At the PBEsol (partly with r2SCAN force constants) + T-matrix and Boltzmann transport level, Er substituting for Si in 4H-silicon carbide (4H polytype, quasicubic silicon site, -1 charge state, defect density 1 × 10²⁰ cm⁻³, without phonon-electron scattering, orientational average) (remark: the same calculation in r2SCAN missed its lab check on dopants that give free carriers; the defect's scattering is probably a little low; from a small supercell, whose images affect the defect strongly) shows a κ_lat at room temperature with the defect modeled as a pure force-constant perturbation of 195 W/mK.